First-principles data

Q: What does DD-r²SCANH with spin-orbit coupling give for GeBrCl (R3m, no. 160)?
A: The calculated band gap is 3.83 eV.

Q: What does r²SCAN+rVV10 give for TiTa2S6 (P-31m)?
A: The calculated band gap is 0.00 eV.